Calculated properties

HISS predicts that the H<sub>i</sub>-Ge<sub>Si</sub> complex in 4H-carborundum [P6<sub>3</sub>mc] (on the quasi-cubic site of Si, net spin 1 μB at charge 0 and 0 μB at charge -1) (remark: one charge is never the lowest (negative U); the pair isn't bound at some charges; from an extrapolated curve; such barriers missed their lab check, and real ones can be far lower) has a ΔE<sub>b</sub> for hole capture, q = -1 (classical, from potential energy curves along the configuration coordinate) of 0.28 eV. HSE06 hybrid DFT predicts that the S<sub>Si</sub>-In<sub>Si</sub> complex in diamond cubic elemental silicon (net spin 0 μB at charge +1 and 1 μB at charge 0) (remark: from an extrapolated curve; such barriers missed their lab check, and real ones can be far lower) has a classical electron-capture energy barrier from the crossing of the configuration-coordinate curves, initial charge +1 of 0.13 eV. DD-r2SCAN predicts that C on O's site in MgO [Fm-3m] (net spin 0 μB at charge +6 and 1 μB at charge +5) (remark: it has rearranged away from the named sites; one charge is never the lowest (negative U); an unsure charge correction; such barriers missed their lab check, and real ones can be far lower) has a ΔE<sub>b</sub> for hole capture, q = +5 (classical, from potential energy curves along the configuration coordinate) of 0.25 eV and a hole capture barrier from Marcus theory (initial charge state +5) of 0.20 eV. r2SCAN meta-GGA gives the Al<sub>N</sub> defect in wurtzite aluminium nitride (net spin 1 μB at charge +3 and 0 μB at charge +2, in a metastable form at charge +2) (remark: one charge is never the lowest (negative U); such barriers missed their lab check, and real ones can be far lower) a classical electron-capture energy barrier from the crossing of the configuration-coordinate curves, initial charge +3 of 1.73 eV, a Marcus electron-capture barrier, q = +3 of 1.33 eV, a ΔE<sub>b</sub> for hole capture, q = +2 (classical, from potential energy curves along the configuration coordinate) of 0.48 eV and a hole capture barrier from Marcus theory (initial charge state +2) of 0.41 eV. HISS gives S on O's site in HfZrO4 [Pc] (on the O site with 2 Hf + 2 Zr neighbours at a mean 2.19 Å, net spin 1 μB at charge +5 and 0 μB at charge +4, in a metastable form at charge +5) (remark: it has rearranged away from the named sites; one charge is never the lowest (negative U); an unsure charge correction; a lower structure may be missing; the host also self-traps holes; such barriers missed their lab check, and real ones can be far lower) a ΔE<sub>b</sub> for hole capture, q = +4 (classical, from potential energy curves along the configuration coordinate) of 0.08 eV and a hole capture barrier from Marcus theory (initial charge state +4) of 0.09 eV. DD-r2SCAN predicts that the Au<sub>Zr</sub> defect in monoclinic zirconium oxide [P2<sub>1</sub>/c] (net spin 1 μB at charge -4 and 0 μB at charge -5) (remark: it has rearranged away from the named sites; one charge is never the lowest (negative U); an unsure charge correction; from an extrapolated curve; such barriers missed their lab check, and real ones can be far lower) has a classical electron-capture energy barrier from the crossing of the configuration-coordinate curves, initial charge -4 of 0.00 eV. r2SCAN meta-GGA predicts that the H<sub>i</sub> defect in zircon-type ZrSiO<sub>4</sub> (net spin 1 μB at charge 0 and 0 μB at charge -1, in a metastable form at charge 0) (remark: one charge is never the lowest (negative U); one vibration describes it poorly; such barriers missed their lab check, and real ones can be far lower) has a classical electron-capture energy barrier from the crossing of the configuration-coordinate curves, initial charge 0 of 0.02 eV, a Marcus electron-capture barrier, q = 0 of 0.06 eV, a ΔE<sub>b</sub> for hole capture, q = -1 (classical, from potential energy curves along the configuration coordinate) of 0.21 eV and a hole capture barrier from Marcus theory (initial charge state -1) of 0.04 eV. HISS gives interstitial F in alpha-quartz SiO2 [P3221] (net spin 0 μB at charge +1 and 1 μB at charge 0, in a metastable form at charge +1) (remark: the same atoms are lower as another defect; one vibration describes it poorly; from an extrapolated curve; such barriers missed their lab check, and real ones can be far lower) a classical electron-capture energy barrier from the crossing of the configuration-coordinate curves, initial charge +1 of 0.15 eV, a Marcus electron-capture barrier, q = +1 of 0.33 eV and a hole capture barrier from Marcus theory (initial charge state 0) of 0.75 eV. HISS predicts that the Cu<sub>i</sub> defect in sapphire (aluminium oxide) (net spin 0 μB at charge +1 and 1 μB at charge 0) (remark: one charge is never the lowest (negative U); from an extrapolated curve; such barriers missed their lab check, and real ones can be far lower) has a classical electron-capture energy barrier from the crossing of the configuration-coordinate curves, initial charge +1 of 0.21 eV and a Marcus electron-capture barrier, q = +1 of 0.19 eV. HISS gives Re on Sn's site in rutile SnO2 [P42/mnm] (net spin 2 μB at charge +1 and 3 μB at charge 0) (remark: from an extrapolated curve; such barriers missed their lab check, and real ones can be far lower) a ΔE<sub>b</sub> for hole capture, q = 0 (classical, from potential energy curves along the configuration coordinate) of 0.98 eV. r2SCAN meta-GGA gives the v<sub>O</sub>-Ti<sub>Hf</sub> complex in monoclinic hafnium dioxide (on the O site with 3 Hf neighbours at a mean 2.08 Å, net spin 0 μB at charge +2 and 1 μB at charge +1) (remark: from an extrapolated curve; such barriers missed their lab check, and real ones can be far lower) a classical electron-capture energy barrier from the crossing of the configuration-coordinate curves, initial charge +2 of 0.39 eV. r2SCAN meta-GGA gives the Be<sub>Ga</sub>-Al<sub>Ga</sub> complex in wurtzite gallium mononitride [P6<sub>3</sub>mc] (net spin 1 μB at charge 0 and 0 μB at charge -1) (remark: one charge would lose its carrier to a band; such barriers missed their lab check, and real ones can be far lower) a classical electron-capture energy barrier from the crossing of the configuration-coordinate curves, initial charge 0 of 0.90 eV. HISS predicts that As on O's site in bixbyite In2O3 [Ia-3] (net spin 0 μB at charge +3 and 1 μB at charge +2, in a metastable form at charge +3) (remark: it has rearranged away from the named sites; a lower electronic state was found; one charge is never the lowest (negative U); one vibration describes it poorly; from an extrapolated curve; such barriers missed their lab check, and real ones can be far lower) has a classical electron-capture energy barrier from the crossing of the configuration-coordinate curves, initial charge +3 of 0.41 eV and a Marcus electron-capture barrier, q = +3 of 0.22 eV. DD-r2SCAN predicts that the Cd<sub>Ga</sub> defect in beta-gallia [C2/m] (on the Ga site with 6 O neighbours at a mean 2.00 Å, net spin 2 μB at charge +1 and 1 μB at charge 0) (remark: the carrier moves to other atoms on the way, and a lower barrier may exist; the host also self-traps holes; such barriers missed their lab check, and real ones can be far lower) has a ΔE<sub>b</sub> for hole capture, q = 0 (classical, from potential energy curves along the configuration coordinate) of 0.08 eV and a hole capture barrier from Marcus theory (initial charge state 0) of 0.01 eV. DD-r2SCAN predicts that the Ni<sub>Y</sub> defect in cubic yttrium(III) oxide [Ia-3] (on the Y site with 6 O neighbours at a mean 2.28 Å, net spin 1 μB at charge 0 and 2 μB at charge -1) (remark: the carrier changes its orbital on the way; the host also self-traps holes; from an extrapolated curve; such barriers missed their lab check, and real ones can be far lower) has a ΔE<sub>b</sub> for hole capture, q = -1 (classical, from potential energy curves along the configuration coordinate) of 0.10 eV. r2SCAN meta-GGA predicts that the H<sub>i</sub>-Sn<sub>C</sub> complex in carbon [Fd-3m] (net spin 1 μB at charge 0 and 0 μB at charge -1) (remark: the pair isn't bound at some charges; from an extrapolated curve; such barriers missed their lab check, and real ones can be far lower) has a classical electron-capture energy barrier from the crossing of the configuration-coordinate curves, initial charge 0 of 0.73 eV. DD-r2SCAN predicts that the N<sub>B</sub> defect in hexagonal boron nitride (net spin 1 μB at charge +1 and 0 μB at charge 0) (remark: such barriers missed their lab check, and real ones can be far lower) has a ΔE<sub>b</sub> for hole capture, q = 0 (classical, from potential energy curves along the configuration coordinate) of 0.81 eV and a hole capture barrier from Marcus theory (initial charge state 0) of 0.60 eV. HSE06 hybrid DFT predicts that the Ge<sub>P</sub> defect in cubic indium monophosphide [F-43m] (net spin 1 μB at charge 0 and 0 μB at charge -1) (remark: such barriers missed their lab check, and real ones can be far lower) has a classical electron-capture energy barrier from the crossing of the configuration-coordinate curves, initial charge 0 of 0.47 eV. DD-r2SCAN gives the v<sub>As</sub>-Zn<sub>Ga</sub> complex in cubic gallium monoarsenide (net spin 1 μB at charge -1 and 0 μB at charge -2) (remark: one charge is never the lowest (negative U); one vibration describes it poorly; such barriers missed their lab check, and real ones can be far lower) a classical electron-capture energy barrier from the crossing of the configuration-coordinate curves, initial charge -1 of 0.06 eV, a Marcus electron-capture barrier, q = -1 of 0.02 eV and a hole capture barrier from Marcus theory (initial charge state -2) of 0.21 eV. HSE06 hybrid DFT gives interstitial O in hexagonal La2O3 [P-3m1] (net spin 0 μB at charge 0 and 1 μB at charge -1, in a metastable form at charge 0) (remark: a lower electronic state was found; one charge is never the lowest (negative U); one vibration describes it poorly; from an extrapolated curve; such barriers missed their lab check, and real ones can be far lower) a classical electron-capture energy barrier from the crossing of the configuration-coordinate curves, initial charge 0 of 0.10 eV and a Marcus electron-capture barrier, q = 0 of 0.02 eV. r2SCAN meta-GGA predicts that the Si<sub>N</sub>-Al<sub>Si</sub> complex in beta-trisilicon tetranitride [P6<sub>3</sub>/m] (on the N site with 3 Si neighbours at a mean 1.73 Å, net spin 0 μB at charge 0 and 1 μB at charge -1, in a metastable form at charge -1) (remark: one charge is never the lowest (negative U); the pair isn't bound at some charges; the carrier changes its orbital on the way; from an extrapolated curve; such barriers missed their lab check, and real ones can be far lower) has a classical electron-capture energy barrier from the crossing of the configuration-coordinate curves, initial charge 0 of 0.00 eV. HSE06 hybrid DFT gives the Bi<sub>Ge</sub>-As<sub>Ge</sub> complex in diamond-cubic germanium [Fd-3m] (net spin 1 μB at charge +1 and 0 μB at charge 0) (remark: one charge is never the lowest (negative U); it has rearranged away from the named sites; the carrier changes its orbital on the way; one vibration describes it poorly; from an extrapolated curve; such barriers missed their lab check, and real ones can be far lower) a classical electron-capture energy barrier from the crossing of the configuration-coordinate curves, initial charge +1 of 0.00 eV, a Marcus electron-capture barrier, q = +1 of 0.00 eV and a hole capture barrier from Marcus theory (initial charge state 0) of 0.09 eV. HSE06 hybrid DFT gives the Cr<sub>Ti</sub> defect in rutile (titanium(IV) oxide) (net spin 0 μB at charge +2 and 1 μB at charge +1) (remark: a lower electronic state was found; depends on the cell's size; the host also self-traps holes; such barriers missed their lab check, and real ones can be far lower) a ΔE<sub>b</sub> for hole capture, q = +1 (classical, from potential energy curves along the configuration coordinate) of 0.11 eV and a hole capture barrier from Marcus theory (initial charge state +1) of 0.10 eV. DD-r2SCAN predicts that the v<sub>Ge</sub> defect in tetragonal germanium oxide (net spin 1 μB at charge -3 and 0 μB at charge -4) (remark: the carrier changes its orbital on the way; such barriers missed their lab check, and real ones can be far lower) has a classical electron-capture energy barrier from the crossing of the configuration-coordinate curves, initial charge -3 of 0.06 eV, a Marcus electron-capture barrier, q = -3 of 0.10 eV and a hole capture barrier from Marcus theory (initial charge state -4) of 0.27 eV.